Calculated properties

| Formula | Space group | System | Theory | Result |
|---|---|---|---|---|
| SnGe₈Pb₃ | Pmm2, orthorhombic | - | PET-MAD-S 1.6 (machine-learned potential) | lowest optical phonon at the zone centre (negative if imaginary) 15.15 cm⁻¹ |
| calcium rhodium nickel germanide (CaRhNiGe₂) | I-4m2, tetragonal | - | PBEsol | lowest optical phonon at the zone centre (negative if imaginary) 124.2 cm⁻¹ |
| Sr2SeH2 | I4/mmm | +2.25% shear strain between [110] and [001] | r2SCAN | lowest optical phonon at the zone centre (negative if imaginary) 94.03 cm⁻¹; mean electronic relative permittivity 4.556; long-wavelength refractive index (mean over directions) 2.134 |
| monoclinic nickel diphosphide | - | biaxially strained by +1.5% in the (010) plane | PBEsol | lowest optical phonon at the zone centre (negative if imaginary) 97.92 cm⁻¹ |
| strontium lithium nitride (SrLiN) | I4mm, tetragonal | - | PET-OMAD-S+D3(BJ) (machine-learned potential) | lowest optical phonon at the zone centre (negative if imaginary) -121.2 cm⁻¹ |
| barium lanthanum tantalum oxide (Ba₂LaTaO₆) | R-3, rhombohedral | ε_biax = +2.4% in the (10-10) plane, all other strains zero | MACE-MPA-0 (machine-learned potential) | lowest optical phonon at the zone centre (negative if imaginary) 22.72 cm⁻¹ |
| titanium aluminum oxide (TiAlO₃) | R-3, rhombohedral | - | PBEsol | lowest optical phonon at the zone centre (negative if imaginary) 56.21 cm⁻¹ |
| Fr₂AsCl₅ | I4mm, tetragonal | ε_biax = +1.5% in the (001) plane, all other strains zero | r2SCAN | lowest optical phonon at the zone centre (negative if imaginary) 28.82 cm⁻¹; mean electronic relative permittivity 2.715; long-wavelength refractive index (mean over directions) 1.648 |
| cesium rubidium calcium bromide (CsRbCaBr₄) | I4mm, tetragonal | using the CsRbCaCl₄ cell parameters | r2SCAN | lowest optical phonon at the zone centre (negative if imaginary) 36.88 cm⁻¹; mean electronic relative permittivity 2.870; long-wavelength refractive index (mean over directions) 1.694; birefringence (extraordinary less ordinary index) 0.002 |
| Ba2SrPbPt2O6 | Cm | -0.8% biaxial strain in the (010) plane | r2SCAN | lowest optical phonon at the zone centre (negative if imaginary) 30.20 cm⁻¹ |
| TiCu4Al3 | I4/mmm | - | r2SCAN | lowest optical phonon at the zone centre (negative if imaginary) 118.1 cm⁻¹ |
| ordered In₀.₂₅Al₀.₇₅Bi | P3m1, trigonal | using the InAl₃Sb₄ cell parameters | SevenNet-l3i5 (machine-learned potential) | lowest optical phonon at the zone centre (negative if imaginary) 11.12 cm⁻¹ |
| Sn₂CGe | P6₃mc, hexagonal | - | LDA | lowest optical phonon at the zone centre (negative if imaginary) 40.28 cm⁻¹ |
| IST | Immm, orthorhombic | P = 2 GPa | PBEsol | lowest optical phonon at the zone centre (negative if imaginary) 42.37 cm⁻¹ |
| hexagonal perovskite barium nickelate | - | biaxially strained by +1% in the (0001) plane | r2SCAN | lowest optical phonon at the zone centre (negative if imaginary) 27.18 cm⁻¹; mean electronic relative permittivity 5.484; long-wavelength refractive index (mean over directions) 2.342 |
| Zr-Cu-In compound ZrCuIn | F-43m, cubic | - | r2SCAN | lowest optical phonon at the zone centre (negative if imaginary) 174.6 cm⁻¹ |